Calculated properties

A15 triniobium aluminide, uniaxial strain ε = -0.5% along [110] / DFT-PBE (remark: doubtful: the cells may differ in a second way, such as a distortion that only some of them made, so their differences needn't come from the stated change) / mean density of states in a window of roughly ±0.2 eV centred on EF 1.466 states/eV per atom / E(ε) − E(0) -1.780 meV per atom / applied uniaxial stress (σ > 0 for tension) 0.817 GPa
YRe2SiC (Cmcm), +2.4% shear strain between [010] and [001] / DFT-PBE / mean density of states in a window of roughly ±0.2 eV centred on EF 0.416 states/eV per atom
titanium tungsten nitride (TiWN) (#8), biaxially strained by -2.25% in the (001) plane / AM05 / mean density of states in a window of roughly ±0.2 eV centred on EF 0.354 states/eV per atom / E(ε) − E(0) 19.17 meV per atom / mean in-plane stress (negative in compression) -11.73 GPa
h-TiAl2, uniaxial strain ε = -1.2% along [100] / DFT-PBE / mean density of states in a window of roughly ±0.2 eV centred on EF 0.436 states/eV per atom / E(ε) − E(0) 1.199 meV per atom / applied uniaxial stress (σ > 0 for tension) -2.001 GPa
Mo3Ru6Ni (P3m1), +1% uniaxial strain along [1-100] / DFT-PBEsol / mean density of states in a window of roughly ±0.2 eV centred on EF 1.059 states/eV per atom / E(ε) − E(0) 1.094 meV per atom / applied uniaxial stress (σ > 0 for tension) 2.845 GPa
zinc silicon nitride (#187) / DFT (LDA) / mean density of states in a window of roughly ±0.2 eV centred on EF 0.274 states/eV per atom / average vF 5.085 10⁵ m/s
Cu6ZnBi intermetallic (#25) / AM05 / mean density of states in a window of roughly ±0.2 eV centred on EF 0.271 states/eV per atom
tungsten molybdenum carbide (WMoC2) (#25) / DFT-PBEsol / mean density of states in a window of roughly ±0.2 eV centred on EF 0.185 states/eV per atom / average vF 5.113 10⁵ m/s